- Ag(100) substrate with a pseudomorphic Pd coating: r²SCAN+rVV10 (remark: this method missed its lab check on wetting; this method wrongly makes the bulk metal magnetic) energy per atom to add monolayer 1 from the unstrained bulk metal (negative if it wets) 0.29 eV, energy per atom to add monolayer 2 from the unstrained bulk metal 0.10 eV, energy per atom to add monolayer 3 from the unstrained bulk metal 0.00 eV, change in surface energy from the first monolayer, against the bulk metal 0.56 J/m²
- pseudomorphic Ti film on the bare ZrN(100) surface: rev-vdW-DF2 (remark: the same calculation in r2SCAN+rVV10 missed its lab check on wetting) energy per atom to add monolayer 1 from the unstrained bulk metal (negative if it wets) 0.33 eV, energy per atom to add monolayer 2 from the unstrained bulk metal -0.26 eV, energy per atom to add monolayer 3 from the unstrained bulk metal 0.07 eV, change in surface energy from the first monolayer, against the bulk metal 0.50 J/m², binding energy per atom of the first monolayer against free atoms (positive if bound) 5.06 eV
- pseudomorphic Al on bare TaC(100): rev-vdW-DF2 (remark: the same calculation in r2SCAN+rVV10 missed its lab check on wetting) energy per atom to add monolayer 1 from the unstrained bulk metal (negative if it wets) -0.06 eV, energy per atom to add monolayer 2 from the unstrained bulk metal 0.00 eV, energy per atom to add monolayer 3 from the unstrained bulk metal 0.22 eV, change in surface energy from the first monolayer, against the bulk metal -0.10 J/m², binding energy per atom of the first monolayer against free atoms (positive if bound) 3.41 eV
- pseudomorphic Au on Al(100): r²SCAN+rVV10 (remark: this method missed its lab check on wetting) energy per atom to add monolayer 1 from the unstrained bulk metal (negative if it wets) -0.41 eV, energy per atom to add monolayer 2 from the unstrained bulk metal 0.14 eV, energy per atom to add monolayer 3 from the unstrained bulk metal 0.01 eV, change in surface energy from the first monolayer, against the bulk metal -0.83 J/m², binding energy per atom of the first monolayer against free atoms (positive if bound) 4.23 eV, energy per atom to bury the first monolayer under the substrate's top layer 0.09 eV
- Ir(100) substrate with a pseudomorphic Zn coating: rev-vdW-DF2 (remark: the same calculation in r2SCAN+rVV10 missed its lab check on wetting) energy per atom to add monolayer 1 from the unstrained bulk metal (negative if it wets) -1.08 eV, energy per atom to add monolayer 2 from the unstrained bulk metal 0.01 eV, energy per atom to add monolayer 3 from the unstrained bulk metal 0.02 eV, change in surface energy from the first monolayer, against the bulk metal -2.32 J/m², binding energy per atom of the first monolayer against free atoms (positive if bound) 2.18 eV, energy per atom to bury the first monolayer under the substrate's top layer 1.05 eV
- pseudomorphic Ta on Re(0001): r²SCAN+rVV10 (remark: this method missed its lab check on wetting) energy per atom to add monolayer 1 from the unstrained bulk metal (negative if it wets) 0.18 eV, energy per atom to add monolayer 2 from the unstrained bulk metal 0.25 eV, energy per atom to add monolayer 3 from the unstrained bulk metal 0.30 eV, change in surface energy from the first monolayer, against the bulk metal 0.43 J/m², binding energy per atom of the first monolayer against free atoms (positive if bound) 8.13 eV, energy per atom to bury the first monolayer under the substrate's top layer 0.19 eV
- Al(111) substrate with a pseudomorphic Nb coating: rev-vdW-DF2 (remark: the same calculation in r2SCAN+rVV10 missed its lab check on wetting) energy per atom to add monolayer 1 from the unstrained bulk metal (negative if it wets) 0.70 eV, energy per atom to add monolayer 2 from the unstrained bulk metal 0.08 eV, energy per atom to add monolayer 3 from the unstrained bulk metal 0.17 eV, change in surface energy from the first monolayer, against the bulk metal 1.58 J/m², energy per atom to bury the first monolayer under the substrate's top layer -0.89 eV
- Ir(100) substrate with a pseudomorphic Ni coating: r²SCAN+rVV10 (remark: this method missed its lab check on wetting) energy per atom to add monolayer 1 from the unstrained bulk metal (negative if it wets) -0.31 eV, energy per atom to add monolayer 2 from the unstrained bulk metal 0.19 eV, energy per atom to add monolayer 3 from the unstrained bulk metal 0.09 eV, change in surface energy from the first monolayer, against the bulk metal -0.67 J/m², binding energy per atom of the first monolayer against free atoms (positive if bound) 5.16 eV, energy per atom to bury the first monolayer under the substrate's top layer 0.50 eV
- Au(111) substrate with a pseudomorphic Ag coating: r²SCAN+rVV10 (remark: this method missed its lab check on wetting) energy per atom to add monolayer 1 from the unstrained bulk metal (negative if it wets) -0.04 eV, energy per atom to add monolayer 2 from the unstrained bulk metal -0.03 eV, energy per atom to add monolayer 3 from the unstrained bulk metal 0.01 eV, change in surface energy from the first monolayer, against the bulk metal -0.09 J/m², binding energy per atom of the first monolayer against free atoms (positive if bound) 3.21 eV, energy per atom to bury the first monolayer under the substrate's top layer -0.15 eV
- Ag(111) substrate with a pseudomorphic Al coating: RPBE (remark: the same calculation in r2SCAN+rVV10 missed its lab check on wetting) energy per atom to add monolayer 1 from the unstrained bulk metal (negative if it wets) 0.07 eV, energy per atom to add monolayer 2 from the unstrained bulk metal -0.05 eV, energy per atom to add monolayer 3 from the unstrained bulk metal 0.02 eV, change in surface energy from the first monolayer, against the bulk metal 0.14 J/m², binding energy per atom of the first monolayer against free atoms (positive if bound) 3.09 eV, energy per atom to bury the first monolayer under the substrate's top layer -0.16 eV
- pseudomorphic Ir on Os(0001): DFT (PBEsol) (remark: the same calculation in r2SCAN+rVV10 missed its lab check on wetting) energy per atom to add monolayer 1 from the unstrained bulk metal (negative if it wets) -0.35 eV, energy per atom to add monolayer 2 from the unstrained bulk metal 0.06 eV, energy per atom to add monolayer 3 from the unstrained bulk metal 0.06 eV, change in surface energy from the first monolayer, against the bulk metal -0.86 J/m², binding energy per atom of the first monolayer against free atoms (positive if bound) 8.72 eV, energy per atom to bury the first monolayer under the substrate's top layer 0.49 eV
- Mg(0001) substrate with a pseudomorphic Zn coating: r²SCAN+rVV10 (remark: this method missed its lab check on wetting) energy per atom to add monolayer 1 from the unstrained bulk metal (negative if it wets) 0.45 eV, energy per atom to add monolayer 2 from the unstrained bulk metal 0.19 eV, energy per atom to add monolayer 3 from the unstrained bulk metal 0.15 eV, change in surface energy from the first monolayer, against the bulk metal 0.83 J/m², binding energy per atom of the first monolayer against free atoms (positive if bound) 1.23 eV, energy per atom to bury the first monolayer under the substrate's top layer -0.32 eV
- pseudomorphic Cu on bare TaC(100): RPBE (remark: the same calculation in r2SCAN+rVV10 missed its lab check on wetting) energy per atom to add monolayer 1 from the unstrained bulk metal (negative if it wets) 0.60 eV, energy per atom to add monolayer 2 from the unstrained bulk metal -0.17 eV, energy per atom to add monolayer 3 from the unstrained bulk metal 0.07 eV, change in surface energy from the first monolayer, against the bulk metal 0.97 J/m², binding energy per atom of the first monolayer against free atoms (positive if bound) 2.44 eV
- Rh(110) substrate with a pseudomorphic Re coating: DFT (PBEsol) (remark: the same calculation in r2SCAN+rVV10 missed its lab check on wetting) energy per atom to add monolayer 1 from the unstrained bulk metal (negative if it wets) 0.48 eV, energy per atom to add monolayer 2 from the unstrained bulk metal 0.06 eV, energy per atom to add monolayer 3 from the unstrained bulk metal -0.01 eV, change in surface energy from the first monolayer, against the bulk metal 0.75 J/m², binding energy per atom of the first monolayer against free atoms (positive if bound) 8.31 eV, energy per atom to bury the first monolayer under the substrate's top layer -0.86 eV
- W(110) substrate with a pseudomorphic Au coating: r²SCAN+rVV10 (remark: this method missed its lab check on wetting) energy per atom to add monolayer 1 from the unstrained bulk metal (negative if it wets) -0.58 eV, energy per atom to add monolayer 2 from the unstrained bulk metal -0.09 eV, energy per atom to add monolayer 3 from the unstrained bulk metal 0.03 eV, change in surface energy from the first monolayer, against the bulk metal -1.32 J/m², binding energy per atom of the first monolayer against free atoms (positive if bound) 4.40 eV, energy per atom to bury the first monolayer under the substrate's top layer 1.73 eV
- Pt(111) substrate with a pseudomorphic Ta coating: r²SCAN+rVV10 (remark: this method missed its lab check on wetting; the slab's magnetism may be an artefact) energy per atom to add monolayer 1 from the unstrained bulk metal (negative if it wets) -0.05 eV, energy per atom to add monolayer 2 from the unstrained bulk metal -0.02 eV, energy per atom to add monolayer 3 from the unstrained bulk metal 0.27 eV, change in surface energy from the first monolayer, against the bulk metal -0.11 J/m², binding energy per atom of the first monolayer against free atoms (positive if bound) 8.35 eV, energy per atom to bury the first monolayer under the substrate's top layer -1.46 eV
- Fe(110) substrate with a pseudomorphic Os coating: r²SCAN+rVV10 (remark: this method missed its lab check on wetting) energy per atom to add monolayer 1 from the unstrained bulk metal (negative if it wets) 0.66 eV, energy per atom to add monolayer 2 from the unstrained bulk metal 1.08 eV, energy per atom to add monolayer 3 from the unstrained bulk metal 0.86 eV, change in surface energy from the first monolayer, against the bulk metal 1.84 J/m², binding energy per atom of the first monolayer against free atoms (positive if bound) 7.90 eV, energy per atom to bury the first monolayer under the substrate's top layer 0.10 eV
- W(100) substrate with a pseudomorphic Pt coating: rev-vdW-DF2 (remark: the same calculation in r2SCAN+rVV10 missed its lab check on wetting) energy per atom to add monolayer 1 from the unstrained bulk metal (negative if it wets) -1.31 eV, energy per atom to add monolayer 2 from the unstrained bulk metal -0.11 eV, energy per atom to add monolayer 3 from the unstrained bulk metal 0.35 eV, change in surface energy from the first monolayer, against the bulk metal -2.08 J/m², energy per atom to bury the first monolayer under the substrate's top layer 1.93 eV
- Mo(110) substrate with a pseudomorphic Pd coating: r²SCAN+rVV10 (remark: this method missed its lab check on wetting; this method wrongly makes the bulk metal magnetic) energy per atom to add monolayer 1 from the unstrained bulk metal (negative if it wets) -0.75 eV, energy per atom to add monolayer 2 from the unstrained bulk metal 0.05 eV, energy per atom to add monolayer 3 from the unstrained bulk metal 0.15 eV, change in surface energy from the first monolayer, against the bulk metal -1.72 J/m²
- Os(0001) substrate with a pseudomorphic Ti coating: r²SCAN+rVV10 (remark: this method missed its lab check on wetting) energy per atom to add monolayer 1 from the unstrained bulk metal (negative if it wets) -0.51 eV, energy per atom to add monolayer 2 from the unstrained bulk metal 0.07 eV, energy per atom to add monolayer 3 from the unstrained bulk metal 0.18 eV, change in surface energy from the first monolayer, against the bulk metal -1.27 J/m², binding energy per atom of the first monolayer against free atoms (positive if bound) 5.39 eV, energy per atom to bury the first monolayer under the substrate's top layer -0.24 eV
- Pd(100) substrate with a pseudomorphic Au coating: RPBE (remark: the same calculation in r2SCAN+rVV10 missed its lab check on wetting; the program warned about an electronic state; the slab's magnetism may be an artefact) energy per atom to add monolayer 1 from the unstrained bulk metal (negative if it wets) -0.41 eV, energy per atom to add monolayer 2 from the unstrained bulk metal 0.00 eV, energy per atom to add monolayer 3 from the unstrained bulk metal 0.03 eV, change in surface energy from the first monolayer, against the bulk metal -0.82 J/m², binding energy per atom of the first monolayer against free atoms (positive if bound) 2.86 eV, energy per atom to bury the first monolayer under the substrate's top layer 0.29 eV
- pseudomorphic Os film on TiN(111), with the next N layer fully replaced by O: RPBE (remark: the same calculation in r2SCAN+rVV10 missed its lab check on wetting; an idealized termination) energy per atom to add monolayer 1 from the unstrained bulk metal (negative if it wets) 3.35 eV, energy per atom to add monolayer 2 from the unstrained bulk metal -0.52 eV, energy per atom to add monolayer 3 from the unstrained bulk metal 0.23 eV, change in surface energy from the first monolayer, against the bulk metal 6.94 J/m², binding energy per atom of the first monolayer against free atoms (positive if bound) 4.25 eV
- Ag(110) substrate with a pseudomorphic Ir coating: rev-vdW-DF2 (remark: the same calculation in r2SCAN+rVV10 missed its lab check on wetting) energy per atom to add monolayer 1 from the unstrained bulk metal (negative if it wets) 2.34 eV, energy per atom to add monolayer 2 from the unstrained bulk metal -0.47 eV, change in surface energy from the first monolayer, against the bulk metal 3.15 J/m², binding energy per atom of the first monolayer against free atoms (positive if bound) 5.37 eV, energy per atom to bury the first monolayer under the substrate's top layer -0.75 eV
- Zn(0001) substrate with a pseudomorphic Mo coating: rev-vdW-DF2 (remark: the same calculation in r2SCAN+rVV10 missed its lab check on wetting) energy per atom to add monolayer 1 from the unstrained bulk metal (negative if it wets) 1.39 eV, change in surface energy from the first monolayer, against the bulk metal 3.72 J/m², binding energy per atom of the first monolayer against free atoms (positive if bound) 5.37 eV, energy per atom to bury the first monolayer under the substrate's top layer -0.57 eV